## aminated m-HfO<sub>2</sub>(001) with 3.8 bridging NH<sub>2</sub>/nm² and 3.8 bridging OH/nm², reaction N-H* + HfCl4 → N-HfCl3* + HCl at a full inhibitor layer of aniline (bound by aniline + NH2* → C6H6N* + NH3; 3.8 per nm²), less one molecule per cell,, supercell area 1.06 nm², p<sub>gas</sub> = 10 Pa
transition-state theory on r2SCAN+rVV10 results
remark: not checked against measurements; the slab has a lower form; with estimated vibrations
log10 of the prefactor of the reaction from the adsorbed state in s⁻¹ at 250 °C: 13.1
base-10 logarithm of the unimolecular rate constant from the adsorbed state in s⁻¹ at 250 °C: 0.0

## amorphous SiO2 with 4.1 OH per nm², reaction O-H* + Cu(hfac)2 → O-Cu(hfac)* + Hhfac (Cu(hfac)2 = bis(hexafluoroacetylacetonato)copper) at a full inhibitor layer of (dimethylamino)trimethylsilane (bound by SiMe3(NMe2) + H* → SiC3H9* + C2H7N; 2.8 per nm²), 1.45 nm² cell, gas at 10 Pa
transition-state theory on HSE06-D3(BJ)//r2SCAN+rVV10 results
remark: not checked against measurements; crowded by its periodic images; one patch of a glass that a learned potential made; the slab has a lower form; with estimated vibrations
Arrhenius activation energy of the surface reaction starting from the adsorbed state at 250 °C: 2.26 eV
base-10 logarithm of the unimolecular rate constant from the adsorbed state in s⁻¹ at 250 °C: -10.0

## clean (110) surface of tungsten, reaction AlEt3 → C6H14Al* + H* (by C-H scission; AlEt3 = triethylaluminium) at a full inhibitor layer of butanethiol (bound by BuSH → C4H9S* + ½ H2; 6.1 per nm²), less one molecule per cell,, supercell area 1.48 nm², p<sub>gas</sub> = 10 Pa
transition-state theory on r2SCAN+rVV10 results
remark: not checked against measurements; assumes that the H is carried off; from a constrained structure, not a true saddle; the inhibitors move aside, over an unknown barrier; the reference layer relaxed to a lower form; the top may be a constrained point on the way into the layer; with estimated vibrations
log10 of the site-normalised net rate (s⁻¹) at 150 °C, parallel reactions not considered: -8.6
log10 of the site-normalised net rate (s⁻¹) at 250 °C, parallel reactions not considered: -7.6
log10 of the site-normalised net rate (s⁻¹) at 350 °C, parallel reactions not considered: -6.9

## bare TiN(100) surface, reaction MoO2Cl2 → MoO2Cl* + Cl* at a full inhibitor layer of octylphosphonic acid (bound by OctPO3H2 → PC8H18O3* + ½ H2; 5.0 per nm²), supercell area 1.78 nm², p<sub>gas</sub> = 10 Pa
transition-state theory on optB88-vdW//r2SCAN+rVV10 results
remark: not checked against measurements; a higher saddle may lie on the way; no saddle was found; the product can fall back, so it assumes a further step that takes 1 s; the products lie above the transition state; with estimated vibrations
log10 of the site-normalised net rate (s⁻¹) at 250 °C, parallel reactions not considered: -16.4
log10 of the site-normalised net rate (s⁻¹) at 400 °C, parallel reactions not considered: -15.9
log10 of the site-normalised net rate (s⁻¹) at 550 °C, parallel reactions not considered: -15.6

## clean (111) surface of copper, reaction [C5H7O2]* + Ru(chd)(CO)3 → [C5H7O2]Ru(chd)(CO)2* + CO (Ru(chd)(CO)3 = tricarbonyl(1,3-cyclohexadiene)ruthenium) at a full inhibitor layer of acetylacetone (enol) (bound by Hacac → C5H7O2* + ½ H2; 2.7 per nm²), supercell area 1.48 nm², p<sub>gas</sub> = 10 Pa
transition-state theory on optB88-vdW//r2SCAN+rVV10 results
remark: not checked against measurements; a structure isn't fully relaxed; from a constrained structure, not a true saddle; with estimated vibrations
base-10 logarithm of the unimolecular rate constant from the adsorbed state in s⁻¹ at 250 °C: -5.4

## clean (0001) surface of ruthenium, H2 adsorbed on a full inhibitor layer of methanethiol (bound by MeSH → CH3S* + ½ H2; 6.3 per nm²), simulation cell cross-section 1.57 nm²
r2SCAN+rVV10 results
supercell dipole moment change due to adsorption, positive when the positive end points to the vacuum: 0.10 e Å
Δφ on adsorption: -0.13 eV
ZPVE contribution to the adsorption energy: 0.08 eV
entropy of adsorption in the harmonic approximation at 250 °C and 1 bar: -90 J/(mol K)

## clean (110) surface of molybdenum, reaction C3H9Si* → CH3* + C2H6Si* at a full inhibitor layer of (diethylamino)trimethylsilane (bound by SiMe3(NEt2) → C4H10N* + SiC3H9*; 1.3 per nm²), simulation cell cross-section 1.54 nm²
transition-state theory on rev-vdW-DF2//r2SCAN+rVV10 results
remark: r2SCAN+rVV10 missed its lab check on layers' densities and losses; the products may lie far above their lowest places; with estimated vibrations
log10 of the reverse rate constant in s⁻¹ at 250 °C: 9.1

## hydroxylated hexagonal La2O3(0001), with 10.0 OH per nm², bis(ethylcyclopentadienyl)ruthenium adsorbed, 1.20 nm² cell
optB88-vdW//r2SCAN+rVV10 results
remark: not checked against measurements; the slab has a lower form; the surface has many forms, and lower ones may exist
molecular E<sub>ads</sub>, negative for exothermic adsorption: -1.09 eV